BiSb3Se2Te4, Pb substituting for Sb (site 1 of 3) in a sheet, 1 in 6 | PET-OMat-S (machine-learned potential) | substitution energy: -0.27 eV
K$_2$ZrO$_3$ (Pnma), Ba incorporated on the K sublattice, on 1 of 8 sublattice sites | r²SCAN (remark: doubtful) | substitution energy: 0.41 eV